Formula; Space group; Method; Average discharge voltage to a 1.5 V cutoff vs. Li metal [V]; Capacity for lithium uptake on discharge to 1.5 V [mAh/g]; Volumetric change when discharged against lithium to a 1.5 V cut-off [%]
ZrPbF8; Pc, #7; r²SCAN+rVV10; 3.86; 238; 30